compound; system; theory; remark; E_ads − E_ads(clean surface), positive if weaker [eV]
Mo(CO)3 adsorbed on the Mo(110) surface precovered with 11.4 × 10^14 O atoms/cm²; 1.75 nm² cell; r²SCAN+rVV10//rev-vdW-DF2; "the same calculation in rev-vdW-DF2 missed its lab check on clean surfaces; the layer rearranges into a higher form than its reference, and a lower one may exist; the layer has a lower arrangement that the search missed; the clean surface's cell may differ in width"; 3.10
CO2 on Ru(0001) with 9.8 preadsorbed CO per nm²; 1.02 nm² cell; rev-vdW-DF2; "this method missed its lab check on clean surfaces; it binds differently on the clean surface"; 0.02